{"formula": "monoclinic Sr₂Ag intermetallic", "sg": "C2/m", "case": "(001) slab, t_film = 7.5 Å", "xc": "BEEF-vdW", "WF [eV]": 2.73}
{"formula": "orthorhombic La₂YAg₆Al₆ intermetallic", "sg": "Fmmm", "xc": "r2SCAN", "density [g cm⁻³]": 6.199, "mean nearest-neighbor separation [Å]": 2.744, "a-axis length [Å]": 6.085, "lattice parameter b [Å]": 11.36, "unit cell dimension c [Å]": 18.22, "average bond length from Y to its 16 closest atoms [Å]": 3.429}
{"formula": "In2Se5", "sg": "I4/m", "case": "(100) surface, 10.9 Å film", "xc": "r2SCAN", "E_surf [J/m²]": 0.20}
{"formula": "Al3P2Sb", "sg": "P3m1", "xc": "revTPSS", "theoretical largest gap near E_F [eV]": 0.291, "theoretical E_LUMO − E_HOMO [eV]": 0.291}
{"formula": "Y2GeSb", "sg": "Cmcm", "case": "(001) surface, 4.1 Å film", "xc": "HSE06", "remark": "doubtful: it includes the strain energy of another functional's geometry", "E_surf [J/m²]": 0.95}
{"formula": "tetragonal NiAl₂ intermetallic", "sg": "I4/mmm", "case": "(100) slab, t_film = 4.0 Å", "xc": "r2SCAN", "E_surf [J/m²]": 1.59}
{"formula": "Mg2Cd3S3Se2", "sg": "R3m", "xc": "PBEsol+D3", "orientationally averaged effective hole mass (harmonic average) [m_0]": 0.358}
{"formula": "CaPt4Ge2", "sg": "P42/mnm", "case": "neutral H interstitial, 28-atom cell", "xc": "r2SCAN", "largest atomic shift in the host crystal [Å]": 0.076}
{"formula": "monoclinic Ba₄Sr₃Ca₂ intermetallic", "sg": "C2/m", "case": "(100) slab, t_film = 9.0 Å", "xc": "HISS+SOC", "theoretical electronic band gap [eV]": 0.00}
{"formula": "Ti7Al", "sg": "Fm-3m", "case": "Ga substituting for Al, 1 in 4", "xc": "LDA", "remark": "doubtful: it includes the strain energy of another functional's geometry", "substitutional energy [eV]": -0.30}
{"formula": "monoclinic tungsten aluminum oxide (WAlO₄)", "sg": "P2₁/c", "case": "(010) slab, t_film = 6.8 Å", "xc": "HSE06", "WF [eV]": 4.62}
{"formula": "lead tin telluride (PbSnTe₂)", "case": "(11-20)-oriented film, ~9 Å thick ({110} of the parent cubic lattice), outermost Te replaced by S", "xc": "HSE06", "theoretical lowest direct band-gap energy E_dir [eV]": 1.315}
{"formula": "orthorhombic molybdenum platinum germanide (Mo₁₂PtGe₃)", "sg": "Pmmm", "case": "neutral vacant germanium site (site 2 of 2), 32-atom supercell", "xc": "r²SCAN+rVV10+SOC", "DOS within ~0.4 eV of E_F [states/eV per atom]": 0.553}
{"formula": "delta-WN", "sg": "P-6m2", "case": "Ag substituting for W, 1 in 18", "xc": "r²SCAN+SOC", "DOS within ~0.4 eV of E_F [states/eV per atom]": 0.391}
{"formula": "tetragonal Ti₃RuCu₂ intermetallic", "sg": "P4/mmm", "case": "neutral vacant ruthenium site, 24-atom supercell", "xc": "N12", "remark": "doubtful", "net spin magnetization integrated over the cell [μ_B]": 3.611}
{"formula": "trigonal iridium germanide (IrGe₄)", "sg": "P3₁21", "case": "lutetium-on-iridium substitution, 1/6 substitution", "xc": "r²SCAN+SOC", "remark": "doubtful: it includes the strain energy of another functional's geometry", "substitutional energy [eV]": 2.02}
{"formula": "orthorhombic Nb₁₂TaMo₃ intermetallic", "sg": "Amm2", "xc": "r2SCAN", "average bond length from Ta to its 8 closest atoms [Å]": 2.861}
{"formula": "Y2O3", "case": "(001) film, about 13 Å thick, with Gd for the outermost Y", "xc": "PBEsol+SOC", "EA [eV]": 1.90}
{"formula": "monoclinic radium manganese oxide (RaMn₂O₃)", "sg": "C2/m", "case": "aluminum-on-manganese substitution, 1/12 substitution", "xc": "PBEsol", "remark": "doubtful: the moment doesn't fit the electron count, so bands are partly filled on this k-mesh", "net spin magnetization integrated over the cell [μ_B]": 4.667, "max. atomic spin moment m_s [μ_B]": 3.981}
{"formula": "monoclinic aluminum niobium carbide (Al₂Nb₂C₃)", "sg": "C2/m", "xc": "r2SCAN", "average bond length from Al to its 5 closest atoms [Å]": 2.151}
{"formula": "Ir5Rh2Co7", "sg": "P3m1", "xc": "r²SCAN+SOC", "DOS within ~0.4 eV of E_F [states/eV per atom]": 0.950, "max. atomic spin moment m_s [μ_B]": 2.095, "largest single-atom μ_orb (magnitude) [μ_B]": 0.106}
{"formula": "Y₃Sc₂ intermetallic", "case": "(001)-oriented film, t_film ≈ 8 Å, surface ∥ parent {11-21}_hex", "xc": "HSE12s", "theoretical electronic band gap [eV]": 0.00}
{"formula": "monoclinic tin silicide (Sn₂Si₅)", "sg": "C2/m", "case": "neutral vacant silicon site (site 2 of 5), 42-site supercell, μ_Sn at the Sn-rich limit", "xc": "HSE06", "remark": "doubtful: it includes the strain energy of another functional's geometry", "defect formation energy [eV]": 2.48}
{"formula": "tetragonal Ta₄NiPt intermetallic", "sg": "I422", "xc": "mBEEF", "theoretical electronic band gap [eV]": 0.00}